Task: estimate the r2SCAN+D4 result for triclinic H₄SeO₃I₂ in P1.
Answer: enthalpy of formation -0.67 eV per atom

Task: estimate the PBE result for monoclinic Ni₂RhTe₂ in P2₁/m.
Answer: enthalpy of formation -0.16 eV per atom